Computed values

| Crystal | System | Functional | d_min(F_ads-Cu_surf) [Å] |
|---|---|---|---|
| MoF₆ on clean Cu(100) | adsorbed as the whole molecule, 0.99 per square nanometre | rev-vdW-DF2 | 2.09 |